Crystal, Space group, Case, Functional, Remark, Result
δ-tungsten mononitride, -, under +0.8% of biaxial strain in the (0001) plane, GGA-PBEsol, -, density of states within about 0.4 eV of the Fermi energy 0.511 states/eV per atom
rhombohedral Ga2GeSe, No. 160, -, PBEsol+D3(BJ), -, density of states within about 0.4 eV of the Fermi energy 0.161 states/eV per atom
monoclinic IrO8Rh3, No. 12, -, RPBE, -, density of states within about 0.4 eV of the Fermi energy 0.552 states/eV per atom
rhombohedral C2CrTi, No. 166, "neutral Cr on the Ti site, 28-atom cell", GGA-PBEsol, doubtful, density of states within about 0.4 eV of the Fermi energy 0.630 states/eV per atom; degree of spin polarisation around EF 6.24 %; net spin magnetic moment per cell 1.341 Bohr magnetons; max. atomic spin moment ms 1.310 Bohr magnetons
monoclinic NbSeTe, No. 8, "neutral Te on the Nb site (next to 2 Se and 4 Te), 27-atom cell", GGA-PBE, -, density of states within about 0.4 eV of the Fermi energy 0.471 states/eV per atom
Pt3SSe5, P3m1, "Cr substituting for Pt (site 2 of 3), 1 in 12", vdW-DF-C09, -, density of states within about 0.4 eV of the Fermi energy 0.220 states/eV per atom; degree of spin polarisation around EF 3.15 %; net spin magnetic moment per cell 2.913 Bohr magnetons; max. atomic spin moment ms 3.010 Bohr magnetons
ZrSb, P213, "(001) surface, 8.4 Å film", GGA-PBEsol, -, density of states within about 0.4 eV of the Fermi energy 0.645 states/eV per atom
trigonal C2GeSi2Sn, No. 156, -, GGA-PBE, -, density of states within about 0.4 eV of the Fermi energy 0.117 states/eV per atom
tetragonal GaZr2, No. 140, -, vdW-DF-C09, -, density of states within about 0.4 eV of the Fermi energy 1.013 states/eV per atom
rhombohedral AsGa2In2Sb3, No. 160, "neutral As on the In site (site 2 of 2), 32-atom cell", r²SCAN, -, density of states within about 0.4 eV of the Fermi energy 0.104 states/eV per atom
monoclinic Ba2Hg3O14Pd7, No. 12, "Pt atom occupying a Pd lattice site (site 4 of 4), 1 in 7", GGA-PBE, -, density of states within about 0.4 eV of the Fermi energy 0.203 states/eV per atom
monoclinic Co4Ni8PdPt, No. 10, -, GGA-PBEsol, -, density of states within about 0.4 eV of the Fermi energy 1.351 states/eV per atom; degree of spin polarisation around EF -68.71 %; max. atomic spin moment ms 1.853 Bohr magnetons
RuNiAl2, P4/mmm, "Fe substituting for Ni, 25% Fe", LAK, -, density of states within about 0.4 eV of the Fermi energy 0.388 states/eV per atom
trigonal AlAsGa2N2, No. 156, "neutral missing As atom, 24-atom cell", GGA-PBEsol, -, density of states within about 0.4 eV of the Fermi energy 0.206 states/eV per atom
cubic C3PTa4, No. 221, -, r²SCAN, -, density of states within about 0.4 eV of the Fermi energy 0.356 states/eV per atom
tetragonal CNZr2, No. 123, "neutral C self-interstitial, 32-atom cell", GGA-PBEsol, -, density of states within about 0.4 eV of the Fermi energy 0.256 states/eV per atom